Calculated properties

Ga3Al2N4P (No. 8)
functional: r²SCAN
hole conductivity effective mass (directional harmonic mean): 0.388 m_e

C10H14O4Pt (P-1), at 4 GPa
functional: HLE17
remark: doubtful
hole conductivity effective mass (directional harmonic mean): 1.848 m_e

Si2H4O2SSe (No. 7)
functional: r2SCAN+D3(BJ)
hole conductivity effective mass (directional harmonic mean): 2.644 m_e

YClAt2 (No. 160), constrained to the LaClAt2 lattice
functional: r2SCAN+D3(BJ)
hole conductivity effective mass (directional harmonic mean): 0.564 m_e

SiHBr3 (P63)
functional: rVV10
hole conductivity effective mass (directional harmonic mean): 2.097 m_e

cubic tungstic oxide, at a pressure of 5 GPa
functional: GGA-PBEsol
remark: doubtful
hole conductivity effective mass (directional harmonic mean): 1.675 m_e

CaB2Se4 (No. 66)
functional: GGA-PBEsol
remark: doubtful
hole conductivity effective mass (directional harmonic mean): 0.498 m_e

C3Br3N3 (No. 15), constrained to the C3Cl3N3 lattice
functional: r2SCAN+D3(BJ)
remark: doubtful
hole conductivity effective mass (directional harmonic mean): 1.212 m_e

87R-carborundum, +2.4% (0001) biaxial strain
functional: GGA-PBEsol
remark: doubtful: the result may have an error that comes from the set-up or the analysis
hole conductivity effective mass (directional harmonic mean): 0.594 m_e
experiment: unstrained SiC (alpha, wurtzite, P63mc): hole mass 1 m_e (300 K)

Cs2CuAuCl6 (No. 139)
functional: GAM
hole conductivity effective mass (directional harmonic mean): 0.523 m_e
Hill-averaged shear modulus G_H: 6.54 GPa
Young's modulus (Voigt–Reuss–Hill average): 17.04 GPa
single-crystal elastic constant C11: 23.49 GPa
single-crystal elastic constant C12: 11.89 GPa

Sr2CdO3 (No. 139)
functional: HSE12
remark: doubtful
hole conductivity effective mass (directional harmonic mean): 1.338 m_e

M'-lutetium orthotantalate (No. 13), biaxially strained by +1.5% in the (010) plane, cell otherwise fixed
functional: GGA-PBEsol
hole conductivity effective mass (directional harmonic mean): 1.392 m_e
50th-percentile optical transition energy: 8.309 eV
strain energy: 6.674 meV/atom
average in-plane normal stress (+ tensile, − compressive): 6.325 GPa

C16H12N2O8PtS4 (No. 2), at a pressure of 8 GPa
functional: TM
remark: doubtful
hole conductivity effective mass (directional harmonic mean): 6.436 m_e

C2N2S (No. 61), biaxially strained by +3% in the (100) plane, cell otherwise fixed
functional: rVV10
hole conductivity effective mass (directional harmonic mean): 4.643 m_e
strain energy: 2.403 meV/atom
average in-plane normal stress (+ tensile, − compressive): 0.684 GPa

C9H5N (P-1)
functional: r2SCAN+D3(BJ)
hole conductivity effective mass (directional harmonic mean): 3.131 m_e

ordered Ca5N2Se0.5S1.5 (No. 1)
functional: GGA-PBEsol
remark: doubtful
hole conductivity effective mass (directional harmonic mean): 1.592 m_e